DFT results

Formula	Symmetry	Method	Result
monoclinic CsEuTaS$_{4}$	P2$_{1}$/m	r2SCAN+rVV10	magnitude of m$_{s}$(Eu) with SOC 6.76 Bohr magnetons; net spin moment with SOC 6.98 μB per formula unit
orthorhombic Tl$_{3}$Fe$_{2}$S$_{4}$	Pnma	r2SCAN	magnitude of m$_{s}$(Fe) with SOC 3.32 Bohr magnetons
Bi2MnGeS6	R3	r2SCAN	magnitude of m$_{s}$(Mn) with SOC 4.15 Bohr magnetons
rhombohedral PaOICl	R3m	r2SCAN+rVV10	magnitude of m$_{s}$(Pa) with SOC 0.59 Bohr magnetons; net spin moment with SOC 0.93 μB per formula unit
triclinic NiPt	P1	r2SCAN	magnitude of m$_{s}$(Pt) with SOC 0.31 Bohr magnetons; net spin moment with SOC 1.18 μB per formula unit
tetragonal FeAuBr$_{4}$	P$\bar{4}$2c	r2SCAN+U+rVV10	magnitude of m$_{s}$(Fe) with SOC 3.84 Bohr magnetons
tetragonal Rb$_{2}$WI$_{2}$Br$_{4}$	I4/mmm	r2SCAN+U+rVV10	magnitude of m$_{s}$(W) with SOC 1.36 Bohr magnetons
triclinic Tl$_{2}$AcMnO$_{6}$	P1	r2SCAN	magnitude of m$_{s}$(Mn) with SOC 3.19 Bohr magnetons
monoclinic CmPO$_{4}$	P2$_{1}$/c	r2SCAN	Cm-site μ$_{spin}$ magnitude (incl. SO coupling) 6.34 Bohr magnetons
orthorhombic NpPu$_{2}$F$_{11}$	Ibam	r2SCAN+U	magnitude of m$_{s}$(Np) with SOC 2.54 Bohr magnetons; magnitude of m$_{s}$(Pu) with SOC 3.77 Bohr magnetons; net spin moment with SOC 11.54 μB per formula unit
HfMnGe	I4/mmm	r2SCAN	magnitude of m$_{s}$(Mn) with SOC 3.51 Bohr magnetons
tetragonal NaYbMo$_{2}$O$_{8}$	I$\bar{4}$	r2SCAN	magnitude of m$_{s}$(Yb) with SOC 0.86 Bohr magnetons; net spin moment with SOC 0.92 μB per formula unit